First-principles data

Crystal, Space group, System, Theory, Result
HgCs2Br (001), "Cmcm, no. 63", 7.7 Å slab, DFT-PBEsol, calculated band gap 0.0 eV
Pd3B, Pnma, "Cu substituting for Pd (13-fold site), 1 in 24", vdW-DF2, density of states within about 0.4 eV of the Fermi level 0.379 states/eV per atom
GaInPSb (11-20), "P3m1, no. 156", 8.4 Å slab, DFT (r2SCAN), calculated smallest direct gap 1.288 eV
Ti2Pt2Cu2InAl, P-4m2, "W substituting for Ti (14-fold site), 1 in 8", DFT (r2SCAN), density of states within about 0.4 eV of the Fermi level 0.352 states/eV per atom